[DFT (r2SCAN)] IrPS in P213: E_coh (SOC) = 5.10 eV atom⁻¹